Calculated properties

HSE06+BSE run on keatite (SiO2), uniaxial strain ε = +1.5% along [001] finished: binding energy of the lowest direct exciton = 1.280 eV, refractive index at 589 nm with excitons = 1.551 [expt.: unstrained SiO2 (amorphous): refractive index 1.458 (visible); unstrained SiO2 (α-quartz, P3121): exciton binding energy 0.6 eV (single crystal, approximate, absorption edge minus first exciton peak)]
HSE06+BSE run on RaAs2O6 [P-31m], +0.8% uniaxial strain along [1-100] finished: binding energy of the lowest direct exciton = 0.707 eV, refractive index at 589 nm with excitons = 1.942
G0W0+BSE run on rhombohedral YOF [R-3m] finished: binding energy of the lowest direct exciton = 1.149 eV, refractive index at 589 nm with excitons = 1.887 [expt.: YOF (orthorhombic): refractive index 1.76 (at 589 nm)]
G0W0+BSE run on C6H10O6 [C2] finished: binding energy of the lowest direct exciton = 2.902 eV, energy of the lowest bright exciton = 7.318 eV, refractive index at 589 nm with excitons = 1.517